Calculated properties

compound & space group & case & method & remark & result & experiment \\
\hline
Al₂O₆PbZr & P4/mmm & with the lattice vectors of BaAl₂ZrO₆ & SCAN & doubtful & hole effective mass m_h* harmonically averaged over directions 1.852 m0 & - \\
Ag₂KNbS₄ & I4̄2m & - & PBE & - & calculated direct band gap 0.904 eV & - \\
Ag₃Bi₂In₃ & Pm & pressure: 6 GPa & r2SCAN & - & V/N 22.5 Å³ per atom & - \\
Cr4N & P-43m & - & PBEsol & - & V/N 11.0 Å³ per atom & - \\
Au₄Y₃ & R3̄ & - & PBEsol & - & density of states N(E) averaged over approximately E_F ± 0.4 eV 0.602 states/eV per atom & - \\
rutile titanium dioxide & - & uniaxial strain ε = +4.5% along [110] & PBEsol & - & lattice parameter a 4.710 Å; c 2.903 Å; mass per unit volume 4.123 g/cm³; mean distance to the closest neighbouring atom 1.943 Å; smallest first-neighbour distance of titanium 1.927 Å; longest Ti bond length in the first coordination shell 2.080 Å & unstrained TiO2 (rutile, P42/mnm): a = 4.58, c = 2.95 Å, density 4.17 g/cm³ (given as specific gravity) \\
Ga₂InO₆Y & R3 & (101̄0) in-plane biaxial strain of +1% & HSE06@PBE & - & calculated direct band gap 3.738 eV & - \\
CsHINa & P4mm & - & revPBE & - & calculated direct band gap 3.638 eV & - \\
metacinnabar (mercury sulfide) & - & - & r2SCAN & - & mass per unit volume 7.333 g/cm³; lattice parameter a 5.951 Å; mean bond length between the Hg site and its 4 nearest neighbours 2.577 Å & density 7800 kg/m³ (metacinnabar), a = 5.85 Å (zincblende, 300 K) \\
CdCs₄HgTe₂ & R3̄m & (0001) in-plane biaxial strain of -1% & PBE & - & out-of-plane strain normal to (0001) 0.515 % & - \\
bcc tantalum & - & uniaxial strain ε = +2.4% along [110] & r2SCAN & - & density of states N(E) averaged over approximately E_F ± 0.2 eV 1.287 states/eV per atom; average Fermi velocity 5.999 10⁵ m/s; ΔE vs. the undeformed cell 6.654 meV/atom; applied uniaxial stress (σ > 0 for tension) 4.934 GPa & - \\
ordered Sn₀.₂₅Si₀.₇₅O₂ & Fmm2 & - & r2SCAN & - & V/N 19.9 Å³ per atom & - \\